First-principles data

The (10-11) face of rhombohedral Pd<sub>3</sub>Ge<sub>4</sub> (R-3m) was studied in GGA-PBEsol, where its surface energy equals 0.87 J/m2. The (11-1) face of monoclinic HgAg<sub>2</sub>SiTe<sub>2</sub>Se<sub>2</sub> (C2) was studied in r²SCAN, where its surface energy equals 0.21 J/m2. Within r²SCAN+rVV10, the (14-50) face of rhombohedral MoLa<sub>6</sub>O<sub>12</sub> (R-3) is found to have a surface energy of 1.04 J/m2. Within r²SCAN, the (010) surface of CaIrO3 (Pnma) is found to have a surface energy of 1.42 J/m2. Within r²SCAN, the (021) surface of Cu2CdGeTe3Se (Cm) (remark: may be polar) is found to have a surface energy of 0.39 J/m2. The (110) surface of Sr3Y2Ge3O12 (Ia-3d) was studied in r²SCAN, where its surface energy equals 1.40 J/m2. Within r²SCAN+rVV10, the (21-30) face of hexagonal CoTh<sub>5</sub>Sb<sub>3</sub> (P6<sub>3</sub>/mcm) is found to have a surface energy of 1.17 J/m2. Within r²SCAN, the (20-1) surface of BiO2 (C2/c) is found to have a surface energy of 0.88 J/m2. The (021) face of orthorhombic AlYC (Cmcm) was studied in r²SCAN, where its surface energy equals 1.56 J/m2. Within r²SCAN, the (301) surface of TiTa4Nb4 (I4/mmm) is found to have a surface energy of 2.31 J/m2. The (211) face of cubic ZnCa<sub>3</sub>O (Pm-3m) was studied in r²SCAN, where its surface energy equals 0.80 J/m2. Within r²SCAN, the (311) surface of CdIn2S4 (Fd-3m) (remark: may be polar) is found to have a surface energy of 0.64 J/m2. The (001) face of C49 hafnium disilicide (Cmcm) was studied in GGA-PBEsol, where its surface energy equals 1.68 J/m2. Within r²SCAN, the (10-11) surface of TmRh6Si4 (P-6m2) is found to have a surface energy of 2.08 J/m2. The (124) face of orthorhombic In<sub>4</sub>AsP<sub>3</sub> (Amm2) was studied in r²SCAN, where its surface energy equals 0.68 J/m2. Within r²SCAN, the (21-3) face of monoclinic AlAg<sub>3</sub>Mg (P2<sub>1</sub>/c) is found to have a surface energy of 0.90 J/m2.